crystal	space group	theory	result
Sc4Ir3Pd	P4/mmm	r2SCAN meta-GGA	main component Vzz of the EFG tensor at Sc 1.05 ×10²¹ V/m²; asymmetry parameter η of the Sc EFG tensor 0.04; absolute value of the nuclear quadrupole coupling constant of scandium 5.57 MHz; highest Sc NQR frequency 1.19 MHz; main component Vzz of the EFG tensor at Pd 1.70 ×10²¹ V/m²; asymmetry parameter η of the Pd EFG tensor 0.00
AuScS2	R-3m	r2SCAN meta-GGA	bulk/shear modulus ratio 3.82; longitudinal acoustic velocity 4.14 km/s; speed of sound (transverse waves) 1.82 km/s; average sound velocity 2.06 km/s; Debye temperature θD 216 K; minimum lattice contribution to the thermal conductivity 0.54 W m-1 K-1
AlVMoO7	Pnma, No. 62	r2SCAN meta-GGA	bulk/shear modulus ratio 2.16; longitudinal acoustic velocity 6.48 km/s; speed of sound (transverse waves) 3.47 km/s; average sound velocity 3.87 km/s; Debye temperature θD 478 K; minimum lattice contribution to the thermal conductivity 1.3 W m-1 K-1
Rb2Ni(H2P2O7)2·2H2O	P-1, No. 2	r2SCAN+U shifted to the HSE06 gap	direct absorption onset at α = 1 μm⁻¹ 6.79 eV; computed onset–gap separation (E_onset − E_gap) 0.53 eV; direct absorption onset at α = 10 μm⁻¹ 7.62 eV; direct optical absorption coefficient α at λ = 589 nm 0.00 per μm; photovoltaic efficiency limit of a 0.5 μm film from direct optical transitions 0.0 %
SrYMg2Au4	R-3m, No. 166	r2SCAN meta-GGA	reflectivity (450 nm) 48 %; reflectivity (550 nm) 65 %; reflectivity (633 nm) 66 %; reflectivity (650 nm) 66 %
NaCu2SbCl6	R-3, No. 148	r2SCAN+rVV10	⟨q_Bader⟩(Na) 0.88 e; ⟨q_Bader⟩(Cu) 0.67 e; ⟨q_Bader⟩(Sb) 1.67 e; ⟨q_Bader⟩(Cl) -0.65 e
K2BrF8	C2/m, No. 12	r2SCAN meta-GGA	computed Eg^dir 2.38 eV
VCr3Al	Cm	r2SCAN meta-GGA	net magnetization 0.00 μB/atom
CaLa3Ir2	Ibam	r2SCAN meta-GGA	⟨q_Bader⟩(Ca) 1.13 e; ⟨q_Bader⟩(La) 1.21 e; ⟨q_Bader⟩(Ir) -2.38 e
Ba3Ag2Sn7	Cmmm, No. 65	r2SCAN meta-GGA	dNN(Ag–Sn) 2.76 Å; dNN(Ba–Sn) 3.48 Å
C18H8O2S2	P21/c, No. 14	r2SCAN + spin-orbit coupling	spin-splitting energy ΔE (VB) 0.00 meV; valence-band spin-splitting constant 0.00 eV Å; spin splitting ΔCB 0.00 meV; k-linear conduction-band spin-splitting coefficient 0.00 eV Å
Sr5Au2Zn	I4/mcm, No. 140	r2SCAN meta-GGA	size of the spin moment per zinc atom with spin-orbit interaction included 0.23 Bohr magnetons; net μ_spin (SOC) 0.13 μB per formula unit